Simulation summary

amorphous HfO₂ surface with F at an areal density of 6.7 atoms/nm², Cl atom (bonded to Ti; Cl-Ti 2.19 Å) of intact adsorbed TiCl4, surface coverage 0.84 nm⁻² / r2SCAN+rVV10 (remark: one small patch, and a learned potential made the glass; the surface is metastable, as it has a lower form; a bond of the surface opens) / height above the adsorbate-free surface's top heavy atom: -0.5 Å